Simulation summary

We ran rev-vdW-DF2 with spin-orbit coupling on an 8-monolayer-thick WS2 film with AbA BcB CaC AbA BcB CaC AbA BcB stacking order (sites lettered from the bottom, anions in capitals) (remark: not checked against measurements) and found that its layer-resolved VBM weight (layer 6, numbered bottom to top) is 29 %, its layer-resolved VBM weight (layer 7, numbered bottom to top) is 44 %, its layer-resolved VBM weight (layer 8, numbered bottom to top) is 16 %, its conduction band minimum at 0.53 of the way along Γ–K relative to the top vacuum level is -4.727 eV, its fraction of the CBM probability density in layer 1 from the bottom is 32 % and its fraction of the CBM probability density in layer 2 from the bottom is 38 %.
We ran HSE06 on r2SCAN+rVV10 geometries on 6 ML MoS2 with layer sequence (AbA)(BcB)(CaC)(AbA)(BcB)(CaC) (sites lettered from the bottom, anions in capitals) (remark: not checked against measurements) and found that its layer-resolved VBM weight (layer 6, numbered bottom to top) is 14 %, its CBM at K vs. vacuum (top surface) is -4.470 eV, its fraction of the CBM probability density in layer 1 from the bottom is 100 %, its fraction of the CBM probability density in layer 2 from the bottom is 0.00 %, its fraction of the CBM probability density in layer 3 from the bottom is 0.00 % and its fraction of the CBM probability density in layer 4 from the bottom is 0.00 %.
When a 6-layer stack of BN in Ab Bc Ca Ab Bc Ca stacking (sites lettered from the bottom, anions in capitals) is calculated with r2SCAN+rVV10 (remark: not checked against measurements), the layer-resolved VBM weight (layer 6, numbered bottom to top) is 0.00 %, the conduction band minimum at M relative to the top vacuum level is -1.073 eV, the fraction of the CBM probability density in layer 1 from the bottom is 0.00 %, the fraction of the CBM probability density in layer 2 from the bottom is 2 %, the fraction of the CBM probability density in layer 3 from the bottom is 9 % and the fraction of the CBM probability density in layer 4 from the bottom is 24 %.
When a 6-layer stack of H-MoTe2 in AbA BcB CaC AbA BcB CaC stacking (sites lettered from the bottom, anions in capitals) is calculated with r2SCAN+rVV10 (remark: not checked against measurements), the layer-resolved VBM weight (layer 6, numbered bottom to top) is 23 %, the conduction band minimum at 0.60 of the way along Γ–K relative to the top vacuum level is -4.167 eV, the fraction of the CBM probability density in layer 1 from the bottom is 29 %, the fraction of the CBM probability density in layer 2 from the bottom is 40 %, the fraction of the CBM probability density in layer 3 from the bottom is 22 % and the fraction of the CBM probability density in layer 4 from the bottom is 7 %.